With LDA on PBEsol geometries, we obtain for randomly distributed Ga_Si substitutional defects in titanium disilicide (space group Fddd, orthorhombic) (11.9 defects per 100 lattice sites, i.e. 18% of the Si sublattice) a DOS at E<sub>F</sub> of 0.50 states/(eV atom).

With RPBE on rescaled r2SCAN geometries, we obtain for an unsupported (100) film with a thickness of 1.22 nm, made of PtAl (space group P2<sub>1</sub>3, cubic) (10 atomic layers, both surfaces ending in Al/Pt, truncated 0.92 Å above the next Al/Pt layer, ordered top-side O adsorbate layer, 4.2 × 10¹⁴ atoms/cm²) a density of states at the Fermi energy per conductor atom of 0.239 states/(eV atom).

Calculations on randomly distributed Cl_Co substitutional defects in cobalt disilicide (space group Fm-3m, cubic) (2.9 defects per 100 lattice sites, i.e. 9% of the Co sublattice) with r2SCAN on PBEsol geometries (remark: many defects may have changed form on relaxing) yield a DOS at E<sub>F</sub> of 0.21 states/(eV atom).

Calculations on an unsupported (010) film with a thickness of 1.73 nm, made of zirconium disilicide (space group Cmcm, orthorhombic) (slab of 11 atomic layers cleaved to leave Si 2.14 Å above the underlying Zr plane on each face) with PBEsol on rescaled r2SCAN geometries yield a DOS at E<sub>F</sub> of 0.489 states/(eV atom).

Calculations on a free-standing 3.07 nm thick (111) film of Al3Sc (space group Pm-3m) (13 atomic layers, with 3.5 O atoms/nm² adsorbed in an ordered layer on the top face) with r²SCAN yield a density of states at the Fermi energy per conductor atom of 0.314 states/(eV atom).

Calculations on a free-standing 1.3 nm thick (0001) film of TaN (space group P-6m2) (9 atomic layers, both faces Ta-terminated, with 6.7 Cl atoms/nm² adsorbed in an ordered layer on the top face) with RPBE on rescaled r2SCAN geometries (remark: a slightly lower magnetic state may exist) yield a density of states at the Fermi energy per conductor atom of 0.233 states/(eV atom).

Calculations on an unsupported (111) film with a thickness of 1.07 nm, made of ScAl (space group Pm-3m, cubic) (11 atomic layers, symmetric Al termination) with r²SCAN yield a DOS at E<sub>F</sub> of 0.558 states/(eV atom).

With r²SCAN, we obtain for a free-standing 0.65 nm thick (0001) film of Os (space group P63/mmc) (3 atomic layers, with 7.7 H atoms/nm² adsorbed in an ordered layer on the top face) a density of states at the Fermi energy per conductor atom of 0.710 states/(eV atom).